DFT results

We ran DFT (PBE) on the point defect Hᵢ⁰ in IrCuAl₄ [R3̄m] (24-atom supercell, referenced to the pure elements) and found that its ΔEf is 0.40 eV.
When the point defect V_Li⁰ (site 1 of 2) in Sm-type Li (48-atom supercell, referenced to the pure elements) is calculated with MACE-MPA-0 (machine-learned potential), the ΔEf is 0.59 eV.
We ran r2SCAN meta-GGA on the point defect Fe_Ge⁰ in stannite-type Cu₂FeGeS₄ (32-atom supercell, referenced to the pure elements) (remark: not the ground state; doubtful: it includes the strain energy of another functional's geometry) and found that its ΔEf is 0.32 eV.
We ran DFT (PBE) on the point defect Ga_In⁰ (site 2 of 2) in In₂GaAs₃ [P3m1] (24-atom supercell, referenced to the pure elements) (remark: doubtful: it includes the strain energy of another functional's geometry) and found that its ΔEf is -0.34 eV.